compound, case, method, minimum adsorbate–surface N–Ru distance [Å], N–H bond length in the adsorbate [Å]
NH3 adsorbed on Ru(0001) with a precoverage of 9.8 CH nm⁻², 1.02 nm² cell, rev-vdW-DF2, 2.20, 1.02